Computed values

[transition-state theory on PBE0-D3(BJ) with Lindemann falloff] gas-phase reaction Si(CH3)3(OC(CF3)(CHC(CF3)(O))) → Si(CH2)(CH3)(OC(CF3)(CHC(CF3)(O))) + CH4 (remark: the same calculation in ωB97M-V missed its lab check on main-group rates): log10 of the rate constant in s⁻¹ (300 °C, in 100 Pa of N2) = -18.2